| Crystal | Space group | Case | Functional | Result |
|---|---|---|---|---|
| Ca5Ag2Ga(1 1 0) surface | #140 | a half-occupied layer of Ca4Ag2 termination above Ag | DFT (r2SCAN) | outer atoms move out from slab middle (Ca) -0.32 Å; outer atoms move out from slab middle (Ag) -0.26 Å |
| Ni3P2S8 | #164 | - | r2SCAN+rVV10 | energy above hull 79 meV/atom; cohesive energy 3.93 eV/atom; density 3.04 g/cm³ |